DFT results

- ZrSiS in P4/nmm: WC softest optical mode frequency at q = 0 (negative if unstable) 130.3 1/cm